First-principles data

the reaction Ru(cymene)(chd)* → Ru(cyclo[C(C(CH3)2)CHCHC(CH3)CHCH])(chd)* + H* on Ru(0001) precovered with 5.0 O per nm², 1.59 nm² cell, chd: 1,3-cyclohexadiene, cymene: p-cymene | r2SCAN+rVV10//rev-vdW-DF2 (remark: the same calculation in rev-vdW-DF2 missed its lab check on clean surfaces' barriers) | intrinsic activation energy of the surface step, from the adsorbed reactant: 0.37 eV | ΔE_a,app (covered − clean), with gas-phase reference states: 0.64 eV